Calculated properties

Crystal; Space group; System; Method; Result
Sn2Ge5Te7; R-3m; -2% axial strain in the [0001] direction; PET-OMAD-S (machine-learned potential); "energy relative to the unstrained cell 1.481 meV/atom; uniaxial stress, positive in tension -0.839 GPa"
RhCo2Ni8; C2/m; -2.4% (010) biaxial strain; vdW-DF-cx; magnetic moment 0.8 μB/atom
V2WSi6; C222; +2% [001] uniaxial strain, lateral dimensions fixed; HSE06; "density of states within about 0.2 eV of the Fermi level 0.284 states/eV per atom; energy relative to the unstrained cell 7.825 meV/atom; uniaxial stress, positive in tension 9.281 GPa"
PtPd3Co4; I4/mmm; -; PBEsol+SOC; magnetic moment 1.1 μB/atom
SrAlO3; Pm-3m; -; BEEF-vdW; density of states within about 0.2 eV of the Fermi level 0.778 states/eV per atom
Al4GaN4As; I-4m2; +3% uniaxial strain along [001]; r2SCAN; volume 13 Å³/atom
HfZr2GeS8; C222; -; MACE-MPA-0 (machine-learned potential); lowest optical phonon at the zone centre (negative if imaginary) -67.13 cm⁻¹
TaZnAl2; P4/mmm; -; MACE-MPA-0 (machine-learned potential); formation energy -0.2 eV/atom